With SevenNet-l3i5 (machine-learned potential), we obtain for SnGeSe2 [R-3m] an average volume per atom of 25.4 Å³/atom.

Calculations on rutile-type ZrO2 with RPBE yield a lowest zone-center optical phonon frequency (negative if imaginary) of 108.9 cm-1, a mean high-frequency relative permittivity of 5.064, a n_avg (long-wavelength limit, mean over directions) of 2.250 and a birefringence Δn (ne − no) of 0.150. As measured, ZrO2 (phase not stated) has an electronic permittivity of 4.8 (from refractive index squared), a refractive index of 2.13 and a size of the birefringence of 0.07.

Calculations on a sheet of SnZnSSe (+2% uniaxial strain in its plane, at right angles to a shortest lattice vector, other dimensions held) with HSE06 hybrid DFT yield a calculated smallest valence-to-conduction band gap at the same k-point of 1.339 eV.

With DFT (PBEsol), we obtain for CuAlAsCl [R3m] an average volume per atom of 21.3 Å³/atom.

Calculations on Pb2ZrNbO6 [P4/mmm] with SevenNet-l3i5 (machine-learned potential) yield a formation energy per atom of -2.15 eV/atom.

Calculations on Hf2N2O [I4/mmm] with DFT (PBEsol) yield a formation energy per atom of -2.34 eV/atom.

Calculations on Nb2MnCo3 [P63/mmc] with r2SCAN meta-GGA yield an average volume per atom of 13.3 Å³/atom.

Calculations on HfZr2TiN4 [Imm2] ((001) biaxial strain, ε = -0.75%) with DFT (PBE) yield a distance from titanium to the furthest atom in its first coordination sphere of 2.228 angstrom and an εzz (z normal to the (001) plane) of 0.407 %.

Calculations on TiS2 [P-3m1] ((0001) biaxial strain, ε = -3%) with PBE+D3(BJ) yield an εzz (z normal to the (0001) plane) of 1.257 %.

Calculations on TaNbO5 [Pmmm] with DFT (PBE) (remark: doubtful: it includes the strain energy of another functional's geometry) yield a ΔE relative to the P2/m configuration of -0.107 meV atom⁻¹.

With rigid-ion Morse (force field), we obtain for Ba2ZrTiO6 [P4/mmm] ((001) biaxial strain, ε = +1.5%) an E_strain of 6.150 meV atom⁻¹ and an average in-plane stress (tensile positive) of 4.620 GPa.

With RPBE, we obtain for Sr2NbSnO6 [C2/m] (remark: doubtful: it includes the strain energy of another functional's geometry) a formation energy per atom of -2.31 eV/atom.

With DFT (PBEsol), we obtain for SnSi2O6 [C2] (at 6 GPa) a calculated smallest valence-to-conduction band gap at the same k-point of 3.603 eV.

Calculations on orthorhombic perovskite BaTiO3 with MS2 yield a calculated smallest valence-to-conduction band gap at the same k-point of 2.270 eV. When BaTiO3 (P4mm) is measured, the smallest direct gap is 3.05 eV (298 K, optical absorption).

With DFT (PBE), we obtain for CoNi3Si8 [Pmmm] ((001) biaxial strain, ε = +1%) (remark: without LO-TO splitting) a maximum zone-center phonon frequency (no LO-TO splitting) of 400 cm-1.

With DFT-LDA, we obtain for In2GaAs3 [I-4m2] a unit-cell edge length a of 4.163 angstrom, a lattice constant c of 17.75 angstrom, a mass density of 5.660 g cm⁻³ and an average nearest-neighbour interatomic distance of 2.532 angstrom.